Calculated properties

Task: estimate the r2SCAN+SOC result for Cd substituting for Au (9-fold site) in SrAu4Zn6 in P-6m2 (12.5% Cd).
Answer: density of states within about 0.4 eV of the Fermi level 0.351 states/eV per atom

Task: estimate the r2SCAN+SOC result for Sc3Cu6Ga5 in C2/m.
Answer: density of states within about 0.4 eV of the Fermi level 0.472 states/eV per atom

Q: What does DFT (r2SCAN) give for a Ru dopant on a Co site in CoPd$_2$Al$_3$ in P4/mmm, tetragonal (1 in 4)?
A: The density of states within about 0.4 eV of the Fermi level is 0.329 states/eV per atom, the spin polarisation near the Fermi level is 3.75 % and the largest spin moment on one atom is 0.899 μB.

Task: estimate the TPSS result for Ti$_5$Te$_4$ in I4/m, tetragonal.
Answer: density of states within about 0.4 eV of the Fermi level 0.898 states/eV per atom

Task: estimate the DFT (PBEsol) result for neutral Pt on the Se site in Ti$_3$PtSe$_6$ in R-3, rhombohedral (30-atom cell) (remark: doubtful: the average over energy may be far from the value at the Fermi level itself, and can even change the other way).
Answer: density of states within about 0.4 eV of the Fermi level 0.521 states/eV per atom

Task: estimate the DFT (LDA) result for Ti$_{10}$VSb$_5$ in C2, monoclinic.
Answer: density of states within about 0.4 eV of the Fermi level 1.053 states/eV per atom

Task: estimate the DFT (LDA) result for a Co dopant on a Ru site in RuAgCuO$_4$ in Imma, orthorhombic (1 in 4).
Answer: density of states within about 0.4 eV of the Fermi level 0.682 states/eV per atom, spin polarisation near the Fermi level -0.66 %, net spin moment of the cell 0.756 μB and largest spin moment on one atom 0.594 μB

Task: estimate the hybrid DFT (HSE06) result for a Mg dopant on a Sn site in Pd$_5$SnGe in P4/mmm, tetragonal (1 in 4).
Answer: density of states within about 0.4 eV of the Fermi level 0.171 states/eV per atom

Task: estimate the hybrid DFT (HSE06) result for a Sb dopant on a Cr site in trichromium silicide (Cr$_3$Si) in Pm-3n, cubic (1 in 24).
Answer: density of states within about 0.4 eV of the Fermi level 0.472 states/eV per atom

Task: estimate the hybrid DFT (HSE06) result for neutral Au on the Sn site in Pt$_6$AuSn in P4/mmm, tetragonal (32-atom cell).
Answer: density of states within about 0.4 eV of the Fermi level 0.697 states/eV per atom

Q: What does DFT (PBEsol) give for Cr$_{17}$SiAl$_9$ in I4mm, tetragonal?
A: The density of states within about 0.4 eV of the Fermi level is 0.772 states/eV per atom.

Task: estimate the DFT (PBEsol) result for a Ti dopant on a Zr site in ZrRu$_3$C in Pm-3m, cubic (1 in 8).
Answer: density of states within about 0.4 eV of the Fermi level 0.332 states/eV per atom

Task: estimate the HISS result for TaMo$_3$Se$_6$Te$_2$ in P1, triclinic.
Answer: density of states within about 0.4 eV of the Fermi level 0.277 states/eV per atom

Q: What does r2SCAN+SOC give for a neutral vacancy on the La sublattice (4-fold site) in La$_3$SnO$_2$ in I4/mmm, tetragonal (30-atom cell)?
A: The density of states within about 0.4 eV of the Fermi level is 0.238 states/eV per atom.

Task: estimate the OFR2 result for SrZnF$_5$ in C2/c, monoclinic (remark: doubtful: the average over energy may be far from the value at the Fermi level itself, and can even change the other way).
Answer: density of states within about 0.4 eV of the Fermi level 0.665 states/eV per atom

Task: estimate the r2SCAN+SOC result for Ag$_{12}$Ga$_3$Sn in P4/mmm, tetragonal (remark: doubtful: the k-mesh, or the interpolation on it, may be too coarse).
Answer: density of states within about 0.4 eV of the Fermi level 0.331 states/eV per atom

Task: estimate the hybrid DFT (HSE06) result for ordered Ge$_{0.4}$Si$_{0.6}$C in Imm2, orthorhombic.
Answer: density of states within about 0.4 eV of the Fermi level 0.085 states/eV per atom

Task: estimate the HSEsol result for HfTa$_5$C$_6$ in P4/mmm, tetragonal.
Answer: density of states within about 0.4 eV of the Fermi level 0.243 states/eV per atom

Q: What does hybrid DFT (HSE06) give for CaCu$_7$O$_{12}$ in Im-3, cubic?
A: The density of states within about 0.4 eV of the Fermi level is 0.232 states/eV per atom.

Q: What does hybrid DFT (HSE06) give for Au$_4$Cu$_2$ZrPbTe$_8$ in Amm2, orthorhombic (remark: doubtful: the cells may differ in a second way, such as a distortion that only some of them made, so their differences needn't come from the stated change)?
A: The density of states within about 0.4 eV of the Fermi level is 0.441 states/eV per atom and the energy of mixing from Au2CuPbTe4 and Au2CuZrTe4 in the I-42m structure is 1.983 meV/atom.

Task: estimate the mBEEF result for a Hg dopant on an Al site (next to 3 Al and 8 Cu) in eta2-AlCu (10% Hg).
Answer: density of states within about 0.4 eV of the Fermi level 0.218 states/eV per atom

Task: estimate the DFT (PBEsol) result for a Ga dopant on a Co site in Fe$_6$CoGe in P4/mmm, tetragonal (1 in 4).
Answer: density of states within about 0.4 eV of the Fermi level 0.885 states/eV per atom, spin polarisation near the Fermi level -18.29 %, net spin moment of the cell 55.24 μB and largest spin moment on one atom 2.418 μB

Q: What does r2SCAN+rVV10 give for TiSiGe in P2/c, monoclinic?
A: The density of states within about 0.4 eV of the Fermi level is 0.350 states/eV per atom.

Q: What does OFR2 give for neutral Au on the Al site in Pd$_4$Au$_3$Al in I4/mmm, tetragonal (32-atom cell)?
A: The density of states within about 0.4 eV of the Fermi level is 0.550 states/eV per atom.